Q: What does r2SCAN give for La2Rh3In5 (space group Cmc21)?
A: The minimum lanthanum–rhodium bond distance d_min is 2.67 Å and the minimum rhodium–indium bond distance d_min is 2.74 Å.

Q: What does r²SCAN+rVV10 give for NaTlNpCl6 (space group P-31c)?
A: The minimum neptunium–chlorine bond distance d_min is 2.61 Å, the minimum sodium–chlorine bond distance d_min is 2.77 Å and the minimum thallium–chlorine bond distance d_min is 3.14 Å.